Simulation summary

1. atomic S on the Si-terminated C49-TiSi2(021) surface, axes a < c < b, 1.2 S atoms/nm², most stable site: rev-vdW-DF2 (remark: the real surface would probably be partly covered by its own adatoms) largest displacement of a host atom 0.41 Å, strain energy of the host lattice 0.36 eV
2. transition state for diffusion of F into the Ru/Si-terminated CsCl-type RuSi(110) surface, 9.6 F nm⁻² adsorbed layer with 7 atoms per cell, most weakly bound atom, between its lowest-energy site at depth 0 to 2.15 Å and that at depth 2.15 to 4.3 Å, other atoms of the layer left on the surface: rev-vdW-DF2 (remark: the saddle leads to a state with a displaced host atom) largest displacement of a host atom (in the cell, from all its F atoms together) 1.37 Å, strain energy of the host lattice (in the cell, from all its F atoms together) 8.03 eV
3. H/Mo₃Si(110) (Si-terminated surface), adsorbate density 10.3 H nm⁻² (7/cell), lowest-energy position of the weakest-bound atom, remaining adsorbates on the surface: rev-vdW-DF2 largest displacement of a host atom (in the cell, from all its H atoms together) 0.21 Å, strain energy of the host lattice (in the cell, from all its H atoms together) 0.71 eV
4. activated complex for hydrogen diffusion into the (100) face of molybdenum, 10.1 H nm⁻² adsorbed layer with 8 atoms per cell, most weakly bound atom, between its lowest-energy site at depth 0 to 2.15 Å and that at depth 2.15 to 4.3 Å, other atoms of the layer left on the surface: rev-vdW-DF2 largest displacement of a host atom (in the cell, from all its H atoms together) 0.39 Å, strain energy of the host lattice (in the cell, from all its H atoms together) 0.75 eV